First-principles data

aluminium (Al) (No. 225), one nitrogen atom captured by a single vacancy, N coordinated by 4 Al, vacancy formation energy included, N from NH3 releasing H2 / RPBE on rescaled r2SCAN geometries (remark: not checked against measurements; a site further from the vacancy may bind it more) / solution energy E_sol excluding zero-point energy: 1.08 eV / solution energy including r2SCAN zero-point energy: 0.68 eV
bare TiN(100) surface, O atom (bonded to C; O-C 1.14 Å) of intact adsorbed W(CO)6, adsorption density 0.86 nm⁻² / PBEsol ΔSCF on r2SCAN+rVV10 geometries (remark: its lab check passed, but had no case like this; a charge-transfer final state, so the main line may lie higher) / O 1s core-level binding energy (CLBE, Fermi-level reference, aligned to one measured peak): 533.50 eV
Ni adatom on MnP-structured NiSi(011) with Si termination, bulk-terminated, minimum-surface-energy termination / PBEsol + transition-state theory with r2SCAN vibrations (remark: the same calculation in r2SCAN missed its lab check on pure metals' adatoms) / base-10 logarithm of the defect diffusion coefficient (cm²/s) parallel to [100] at 300 °C: -10.5 / log10 [δ_sD_s (cm³/s)] along [100], 100 °C, stoichiometric compound: -38.4 / log10 [δ_sD_s (cm³/s)] along [100], 300 °C, stoichiometric compound: -28.3 / log10 [δ_sD_s (cm³/s)] along [100], 400 °C, stoichiometric compound: -25.5
cobalt metal (Co) (No. 225), free-standing wire, 0.59 nm across and running along [100],, 9-atom repeat unit / RPBE on rescaled PBEsol geometries / electronic density of states at the Fermi energy, N(E_F): 1.63 states/(eV atom)
anatase TiO2 with 2 Zn for Ti and 2 O vacancies in 8 formula units, lowest arrangement found, stress-free / DFT-PBEsol (remark: the same calculation in r2SCAN+rVV10 missed its lab check; the rutile cell is probably only metastable; the anatase cell is probably only metastable; the anatase cell is partly reconstructed; these methods wrongly put other TiO2 phases below rutile) / energy with the rutile phase taken as zero: -154.2 meV per formula unit
dissociative electron attachment to gas-phase HOBr yielding Br⁻ and OH / B2GP-PLYP-D3(BJ)//ωB97X-D3(BJ) (remark: not checked against measurements) / thermochemical reaction threshold ΔE(0 K): -1.26 eV
electron-attachment-induced fragmentation of vapor-phase BCl2I into BCl2⁻ and neutral I / B2GP-PLYP-D3(BJ)//ωB97X-D3(BJ) (remark: not checked against measurements) / thermochemical reaction threshold ΔE(0 K): 2.16 eV
In2O3 with an amorphous structure, O atom (bonded to 4 In at 2.05 to 2.28 Å), pristine structure from quench run 2 / DFT-r2SCAN (remark: such values missed their lab check; a learned potential made the glass) / ¹⁷O quadrupolar coupling constant C_Q: -2.25 MHz / electric field gradient asymmetry parameter: 0.03